When Al on Au's site paired with one Au vacancy in AuAl2 [Fm-3m] is calculated with RPBE + transition-state theory with r2SCAN vibrations (remark: the same calculation in r2SCAN missed its lab check on diffusion in compounds), the log10 Dd (Dd in cm²/s, diffusivity of the defect itself, T = 300 °C) is -12.9.
We ran rev-vdW-DF2 on a vacancy of W beside an adatom of H in free-standing monolayer 2H-WS2 (remark: such values missed their lab check) and found that its ε(+1/0) − Ev is 0.14 eV, its Ec − ε(+1/0) is 1.73 eV, its CTL (+1/0) w.r.t. vacuum is -5.79 eV, its ε(0/−1) − Ev is 1.11 eV, its Ec − ε(0/−1) is 0.76 eV and its CTL (0/-1) w.r.t. vacuum is -4.82 eV.
We ran r2SCAN+rVV10 on the antipolar Pbca phase of HfO2 with Sr substituted on 3.12% of the cation sites and 1.56% of the O sites vacant for charge compensation (εxx = εyy = +1% referred to the polar phase's (001) plane, this phase's own lowest-energy orientation, one SQS realization, Hf31SrO63) and found that its average effective coordination number of Sr is 6.3, its mean bond distance of Sr to its bonded neighbours is 2.467 Å, its average effective coordination number of Hf is 6.7, its mean bond distance of Hf to its bonded neighbours is 2.133 Å, its average effective coordination number of O is 3.4 and its mean bond distance of O to its bonded neighbours is 2.133 Å.
When the reaction O-H* + Hf(MeCp)2Me(OMe) → O-Hf(MeCp)2Me* + MeOH (Hf(MeCp)2Me(OMe) = methoxo(methyl)bis(methylcyclopentadienyl)hafnium) at a full inhibitor layer of butylphosphonic acid (bound by BuPO3H2 + OH* → PC4H10O3* + H2O; 3.3 per nm²), less one molecule per cell, on amorphous HfO2 with 6.7 OH/nm² (1.19 nm² slab cell, gas phase at 10 Pa) is calculated with transition-state theory on HSE06-D3(BJ)//r2SCAN+rVV10 (remark: not checked against measurements; from a constrained structure, not a true saddle; one patch of a glass that a learned potential made; with estimated vibrations), the lg(k/s⁻¹) for the reaction starting from the adsorbed state, 250 °C is 0.6.